At the r²SCAN+rVV10 level, orthorhombic lanthanum aluminum nitride (LaAlN2) (No. 59) shows a calculated band gap Eg of 0.75 eV. According to HSE06 hybrid DFT, triclinic lithium yttrium copper oxide (LiY7Cu16O32) (No. 1) has a calculated band gap Eg of 1.65 eV. At the QSGW level, BaCuTeF (P4/nmm) shows a calculated band gap Eg of 2.58 eV. As measured, it has a band gap of 2.3 eV (298 K, bulk sample). At the DD-RSH-CAM level, Si2BP (I-42d) shows a calculated band gap Eg of 0.91 eV.